Computed values

PET-OMAD-S (machine-learned potential) run on Au6Ag5Ge [Immm], neutral Ag vacancy (site 2 of 3), 36-atom cell, from the pure elements finished: ΔEf = 0.5 eV